When Mn_i in Aurivillius-phase strontium bismuth tantalate [Cmc21, No. 36] (μ_i = μ_i(pure element) for every species) is calculated with HSE06 (remark: a lower state may be missing; an unsure finite-size correction; a hybrid suits this metal reservoir poorly; not checked against measurements), the formation energy with Fermi level at valence band top (charge +7) is -10.67 eV.
When the band of the O-C stretch of CH bonded to two C and O (mixed with the C-C stretch of CH3 bonded to C; one mode per cell) at the reacting site before the step O-AlMe(OiPr)* + H2O → O-Al(OH)(OiPr)* + CH4 (earlier: AlMe2(OiPr) monomer binds at O-H and loses Me as CH4) on a-InGaZnO4 terminated by OH at an areal density of 6.9 nm⁻² (simulation cell of 1.2 nm²) is calculated with rev-vdW-DF2 (remark: such values missed their lab check in r2SCAN+rVV10; one small patch, and a learned potential made the glass), the harmonic wavenumber is 925 cm-1.
We ran r2SCAN on an In atom (bonded to 5 O; 3.19 Å from the defect) at an O vacancy holding one H (charge -1; as H on metal; the missing O was bonded to 3 In and 1 Zn; nearest metals In at 2.0 Å, In at 2.0 Å, Zn at 2.3 Å, In at 2.5 Å and In at 3.7 Å) in amorphous In-Ga-Zn oxide (In:Ga:Zn = 5:1:3) (remark: not checked against measurements; a learned potential made the glass; it may ionize in a larger cell; metals trap two of the electrons, and in HSE06 such forms are almost never as stable as charge +1; without the cell's charged background, about 0.2 eV higher per unit of positive charge; with the core hole its sign may differ) and found that its initial-state In 1s binding-energy shift (relative to its element's mean in the defect-free film) is -0.52 eV and its initial-state In 1s binding-energy shift (relative to the same atom without the defect) is -0.21 eV.
We ran r2SCAN on a Ga atom (neighbours O at 1.90, 1.91, 1.95, 1.96 and 1.98 Å; nearest metal Ga at 2.81 Å; 2.91 Å from the defect) at an O vacancy holding one H (charge 0; as H on metal; the missing O was bonded to 3 Ga; nearest metals Ga at 1.5 Å, Ga at 2.9 Å, Ga at 3.1 Å, Ga at 3.2 Å and Ga at 3.3 Å) in amorphous gallium zinc oxide with an atomic Ga:Zn ratio of 5:1 (remark: not checked against measurements; a learned potential made the glass; this method's Ga and In couplings were 30 to 70% too small in two measured radicals; the isotropic part lacks core polarization; this form is never the stable one in HSE06) and found that its isotropic ⁶⁹Ga hyperfine coupling is 98.0 MHz, its principal ⁶⁹Ga hyperfine value (smallest in size) is 94.0 MHz, its principal ⁶⁹Ga hyperfine value (middle in size) is 95.0 MHz and its principal ⁶⁹Ga hyperfine value (largest in size) is 106 MHz.
We ran CCSD(T)//ωB97X-D3(BJ) on the gas-phase dissociative ionization e⁻ + ZrCl2(NEtMe) → ZrCl(NEtMe)⁺ (rearranged) + Cl + 2 e⁻ (remark: not checked against measurements) and found that its thermochemical threshold energy at 0 K is 11.25 eV.
We ran DD-PBE0 on HSE06 geometries on Rh on Si's site in beta-Si3N4 [P63/m] (charge 0, spin 1/2, about Cs symmetry, nucleus: N with 2 Si at 1.73 Å and 1 Rh at 2.00 Å, 2.0 Å from the atom with the most spin) and found that its isotropic ¹⁴N hyperfine coupling a is 0.78 MHz, its axial ¹⁴N hyperfine coupling b (A∥ = a + 2b) is 3.51 MHz, its quadrupole coupling eQVzz/h of ¹⁴N is -3.27 MHz and its net spin on the atom (in its Voronoi cell) is 0.055 electrons.
When the wet chemical oxidation of the In-As bond in InAs (cluster model In(OH)2(H2O)-AsH2) by aqueous H2O2 (microsolvated by 2 additional H2O, etchant at 1 M, multistep oxidative route, not the lowest identified) is calculated with r2SCAN-D4/SMD//B3LYP-D4 (remark: this method missed its lab check; the metal has fewer neighbors than in many solids, so may react far more easily than its film; the metal may hold too few waters; ωB97M-V's barriers on metals are below measured ones), the Gibbs energy barrier at 25 °C (largest rise from the reactants or any minimum reached first) is 77.2 kJ/mol.
When an O atom (bonded to 1 In and 2 Ga at 1.85 to 2.18 Å) in amorphous In-Ga oxide (In:Ga = 3:1) (defect-free, quenched sample 7) is calculated with r2SCAN (remark: such values missed their lab check; a learned potential made the glass), the quadrupole coupling C_Q of ¹⁷O is -5.17 MHz and the field-gradient asymmetry η is 0.63.